Computed values

DFT-r2SCAN run on Ni3CoLa2P4 (P-4m2, #115) finished: absolute value of eQV_zz/h at the cobalt nucleus = 54.4 MHz, highest ν_NQR(Co) = 11.7 MHz